First-principles data

- β-Si<sub>3</sub>N<sub>4</sub>, missing Si atom complexed with O at an interstitial site, charge +3, spin 1/2, about C1 symmetry, nucleus: N with 1 N at 1.35 Å and 2 Si at 1.79 to 1.89 Å, 1.35 Å from the atom with the most spin: HSE06 hybrid DFT ¹⁴N Fermi contact hyperfine constant 8.45 MHz, ¹⁴N anisotropic hyperfine constant b (A∥ = a + 2b) 13.5 MHz, ¹⁴N nuclear quadrupole coupling constant 5.05 MHz, quadrupolar asymmetry parameter η<sub>Q</sub> 0.55, site spin magnetisation (Voronoi-cell integration) 0.238 electrons, integrated s spin density inside the atomic PAW sphere 0.006 electrons
- Si<sub>2</sub>N<sub>2</sub>O (space group Cmc2<sub>1</sub>), substitutional F impurity at the O site complexed with a missing Si atom, charge -2, spin 1/2, about C1 symmetry, nucleus: N with 2 Si at 1.62 to 1.63 Å, 3.0 Å from the atom with the most spin: DD-PBE0 on HSE06 geometries ¹⁴N Fermi contact hyperfine constant 16.1 MHz, ¹⁴N anisotropic hyperfine constant b (A∥ = a + 2b) 2.60 MHz, ¹⁴N nuclear quadrupole coupling constant -1.14 MHz, site spin magnetisation (Voronoi-cell integration) 0.051 electrons
- alpha-quartz SiO2 (space group P3221), B on Si's site next to N on O's site, charge 0, spin 1, about C1 symmetry, nucleus: N with 1 B at 1.63 Å and 1 Si at 1.78 Å, part of the defect and with the most spin: PBEsol on HSE06 geometries (remark: the ground state is unsure; HSE06, which gave the structure, may spread the hole too far) ¹⁴N Fermi contact hyperfine constant 18.2 MHz, ¹⁴N anisotropic hyperfine constant b (A∥ = a + 2b) -19.6 MHz, ¹⁴N nuclear quadrupole coupling constant -3.53 MHz, site spin magnetisation (Voronoi-cell integration) 1.595 electrons
- hexagonal BN, missing B atom complexed with H at an interstitial site, at the measured lattice, charge 0, spin 1, about C2v symmetry, nucleus: N with 1 H at 1.02 Å and 2 B at 1.42 Å, 2.76 Å from the atom with the most spin: PBEsol on HSE06 geometries ¹⁴N Fermi contact hyperfine constant 5.12 MHz, ¹⁴N anisotropic hyperfine constant b (A∥ = a + 2b) 2.32 MHz, ¹⁴N nuclear quadrupole coupling constant 1.61 MHz, site spin magnetisation (Voronoi-cell integration) 0.063 electrons
- AlN, substitutional As impurity at the Al site, charge -3, spin 1/2, about C1 symmetry, nucleus: N with 4 Al at 1.86 to 1.94 Å, 3.17 Å from the atom with the most spin: r²SCAN on HSE06 geometries (remark: this charge is never the stable one; in a test radical the isotropic part was over 25% off the all-electron value) ¹⁴N Fermi contact hyperfine constant 21.3 MHz, ¹⁴N anisotropic hyperfine constant b (A∥ = a + 2b) 1.96 MHz
- m-HfO<sub>2</sub>, H at an interstitial site complexed with N at an interstitial site, charge +1, spin 1/2, about C1 symmetry, nucleus: N with 1 H at 1.05 Å, 1 O at 1.35 Å and 4 Hf at 2.18 to 2.83 Å, part of the defect and with the most spin: DD-PBE0 on HSE06 geometries (remark: this charge is never the stable one) ¹⁴N Fermi contact hyperfine constant 29.7 MHz, ¹⁴N anisotropic hyperfine constant b (A∥ = a + 2b) 38.2 MHz, site spin magnetisation (Voronoi-cell integration) 0.622 electrons
- GaN, Ti at an interstitial site, charge +3, spin 1/2, about Cs symmetry, nucleus: N with 1 Ti at 1.83 Å and 3 Ga at 1.98 to 2.05 Å, 1.83 Å from the atom with the most spin: r²SCAN on HSE06 geometries (remark: in a test radical the isotropic part was over 25% off the all-electron value) ¹⁴N Fermi contact hyperfine constant -5.13 MHz, ¹⁴N anisotropic hyperfine constant b (A∥ = a + 2b) 0.69 MHz
- cubic In<sub>2</sub>O<sub>3</sub>, N at an interstitial site, charge +1, spin 1, about C1 symmetry, nucleus: N with 1 O at 1.25 Å and 3 In at 2.25 to 2.42 Å, part of the defect and with the most spin: PBEsol on HSE06 geometries ¹⁴N Fermi contact hyperfine constant 11.3 MHz, ¹⁴N anisotropic hyperfine constant b (A∥ = a + 2b) -14.2 MHz, ¹⁴N nuclear quadrupole coupling constant 1.90 MHz, site spin magnetisation (Voronoi-cell integration) 1.025 electrons
- ZnO, N at an interstitial site, charge +2, spin 1/2, about Cs symmetry, nucleus: N with 2 O at 1.33 to 1.36 Å and 1 Zn at 1.97 Å, part of the defect and with the most spin: PBEsol on HSE06 geometries (remark: this charge is never the stable one) ¹⁴N Fermi contact hyperfine constant 26.9 MHz, ¹⁴N anisotropic hyperfine constant b (A∥ = a + 2b) 36.3 MHz, ¹⁴N nuclear quadrupole coupling constant 5.01 MHz, site spin magnetisation (Voronoi-cell integration) 0.596 electrons
- Si, substitutional As dopant complexed with N at an interstitial site, charge +1, spin 1/2, about C1 symmetry, nucleus: N with 3 Si at 1.74 to 1.79 Å, part of the defect, 1.74 Å from the atom with the most spin: DD-PBE0 on HSE06 geometries (remark: this charge is never the stable one) ¹⁴N Fermi contact hyperfine constant 6.67 MHz, ¹⁴N anisotropic hyperfine constant b (A∥ = a + 2b) 0.94 MHz, ¹⁴N nuclear quadrupole coupling constant -2.34 MHz, site spin magnetisation (Voronoi-cell integration) 0.020 electrons